Calculated properties

According to PBE, the Fe-Pt compound Fe7Pt (space group #65) (remark: doubtful: it includes the strain energy of another functional's geometry) has a heat of formation of -0.04 eV atom⁻¹.